Compound & Space group & Case & Theory & Remark & Result \\
\hline
pristine Ir(111) & - & band of the antisymmetric deformation of CH3 bonded to N (mixed with the umbrella of CH3 bonded to N; the lower in wavenumber of 2 such; one mode per cell) at the reacting site after the step Ti(NMe2)4 → Ti(NMe2)3* + NMe2*, A$_{cell}$ = 1.0 nm² & rev-vdW-DF2 & not checked against measurements; the product may have lower forms & IR band intensity per simulation cell (electric field along the surface normal) 0.0 km/mol \\
monoclinic ZrO2 & P21/c & N on O's site next to Ti on Zr's site, charge +3, on the O site with 3 Zr at 2.05 to 2.16 Å, atom: N with 2 O at 1.44 to 1.46 Å, 1 Ti at 1.99 Å and 2 Zr at 2.49 to 2.84 Å, part of the defect & HSE06 ΔSCF on r2SCAN geometries & such values missed their lab check & N 1s core-level binding energy shift relative to substitutional N on the O site in charge state -1 6.53 eV \\
aqueous cleavage of the Si-O bond of Si(OH)2-O in the ring Si(OH)2O(SiH2O)3 (a cluster model of SiO2) by HF with HCl & - & microsolvated by 3 additional H2O, c(preassociated etchant) = 1 mol/L, associative path & PBE0-D3(BJ)/SMD//B3LYP-D4 & this method missed its lab check & activation free energy at 25 °C (largest rise from the reactants or any earlier minimum) 60.0 kJ/mol; log10 of the per-bond transition state theory rate in s⁻¹ at 25 °C with 1 M preformed etchant complex 2.3 \\
excess nitrogen atom in a-Ru$_{72}$B$_{28}$ & - & energetically preferred site at half saturation, equilibrated with an ideal N$_2$ gas reservoir, averaged over cells & RPBE on rescaled r2SCAN geometries & not checked against measurements; a most stable site has a host atom moved to another place, and a lower one may have been missed; a learned potential made the glass & gas pressure at 25 °C as log₁₀(p/bar) 33.1; gas pressure at 100 °C as log₁₀(p/bar) 28.3; gas pressure at 400 °C as log₁₀(p/bar) 19.8 \\
second transition state in the aqueous cleavage of the B-O bond of B(OH)F-OSi(OH)3 (a cluster model of borosilicate glass) by F⁻ with NH4⁺ & - & 3 further explicit waters, etchant at 1 mol/L, its parts already together, associative path; at this point: H transfer & B3LYP-D4/C-PCM & - & boron–oxygen separation along the bond to the leaving group 1.521 Å; absolute value of the imaginary frequency 338 cm-1 \\
reaction MoCp2Cl2* → MoCpCl2* + (Cp)* on Mo(110) precovered with 1.7 (Cp) per nm² & - & lateral cell area: 1.75 nm² & harmonic transition-state theory on optB88-vdW//rev-vdW-DF2 & the same calculation in rev-vdW-DF2 missed its lab check on clean surfaces' barriers; the path may rise further; any barrier to entering the layer is left out; only an estimate, as no saddle converged; may be too fast, as any rise to the separated fragments isn't counted & log10(s$_r$) at 300 °C, with s$_r$ the reactive sticking coefficient without blocking by the layer 0.0 \\
reaction AlI3* → AlI2* + I* on Al-terminated θ-CuAl2(001) precovered with 3.8 (Cp) per nm² & - & lateral cell area: 1.83 nm² & RPBE//rev-vdW-DF2 & the search may have missed a lower arrangement of the layer; no saddle, and the path may rise further & maximum energy along the proposed reaction path, relative to the gas-phase reactant 2.05 eV \\
hydroxyl-covered β-Ga$_2$O$_3$(010) surface bearing 5.8 terminal and 5.8 bridging OH groups nm⁻² & - & reaction O-H* + SnCl4 → O-SnCl3* + HCl (first ligand exchange), lateral cell area of 1.37 nm² & ωB97M-V//r2SCAN+rVV10 & r2SCAN+rVV10 missed its lab check on barriers & energy barrier measured from the adsorbed state 1.38 eV; transition state energy with respect to the isolated reactants -0.43 eV; reverse activation energy from the adsorbed products 0.14 eV \\
the fifth intermediate in the aqueous cleavage of the Si-O bond of SiF3-OAl(OH)3⁻ (a cluster model of a silicate of Al) by OH⁻ & - & 3 further explicit waters, etchant at 1 mol/L, associative path; at this point: adduct & ωB97M-V/SMD//B3LYP-D4 & continuum solvation is poor at so high a charge & Si–O(leaving group) Wiberg bond index 0.38; IAO charge on the central Si atom 1.94 e; IAO-derived partial atomic charge on the O being displaced -0.86 e \\
(100) face of MgO with no preadsorbed species & - & etch step SOCl2(g) → Cl (on 1 Mg) + SOCl (on 2 Mg and 1 O), with the surface's Mg-O parted (SOCl2 breaking its S-Cl bond), 1.41 nm² slab model & RPBE//r2SCAN+rVV10 & not checked against measurements; a lower path may exist & activation energy E$_a$ with respect to the adsorbed reactant state 0.72 eV; barrier height relative to the separated reactants 0.86 eV; E$_a$ (reverse) 1.18 eV; overall reaction barrier, taken as the greatest climb from any state to one after it 0.86 eV \\
AlSb & F-43m & interstitial H at the Sb core of the 30° Shockley partial, Burgers vector 1/6⟨112⟩, line along ⟨110⟩, glide plane (111), core structure: glide set, with its core atoms paired along the line, one defect per 17.5 Å of line & HSE06 on r2SCAN geometries & the same calculation in r2SCAN missed its lab check in Si; the core shifts or is rebuilt, so it depends on the defects' spacing; includes the potential of a charged line, which depends on the cell & E$_b$ to the dislocation (E$_b$ > 0 attractive), E$_F$ − E$_{VBM}$ = 0.14 eV 0.05 eV; E$_b$ to the dislocation (E$_b$ > 0 attractive), E$_F$ − E$_{VBM}$ = 1.01 eV 0.89 eV \\
HfO2 & Pca21 & Ti on Hf's site next to Zr on Hf's site, charge -1, spin 1/2, about C1 symmetry & r2SCAN on HSE06 geometries & the electron may be partly the host's own & total hafnium spin population 0.02 electrons; total oxygen spin population 0.07 electrons; total titanium spin population 0.89 electrons; total zirconium spin population 0.01 electrons \\
association of [MoO$_3$(OH)]⁻ with C$_4$H$_6$O$_5$ in aqueous solution, yielding [MoO$_2$(C$_4$H$_4$O$_5$)(OH)(H$_2$O)]⁻ & - & ligand, in any protonation state: L-malate & PBE0-D3(BJ)/SMD//B3LYP-D4 with no outer waters & not checked against measurements, and ωB97M-V/SMD's mean absolute error on binding constants is 9.3 log units & log K at 25 °C 1.9 \\
alpha-Al$_2$O$_3$ & R$\bar{3}$c & carbon incorporated on the aluminum sublattice, net magnetization 0 μB (q = +1), 1 μB (q = 0) & DD-r2SCAN & such values missed their lab check & emission linewidth at 0 K for electron capture by the +1 charge state 0.83 eV; 0 K emission peak width (FWHM) for capture of a VBM hole by the 0 charge state 1.03 eV \\
amorphous Al$_2$O$_3$/bixbyite In$_2$O$_3$(001) heterostructure containing a near-interface C_O center with extra H & - & 2.5 Å deep in bixbyite-phase In$_2$O$_3$, relative to interface 1 & HSE06 & one site in one model & integrated spin density in charge state +1 0.00 Bohr magnetons \\
pristine Co(0001) surface & - & reaction H2O → OH* + H* (dissociative adsorption), lateral cell area of 0.84 nm² & r2SCAN+rVV10 & not checked against measurements & adsorption energy of the reactant before it reacts (negative values mean binding) -0.54 eV; energy of reaction, from isolated reactants to product -1.45 eV \\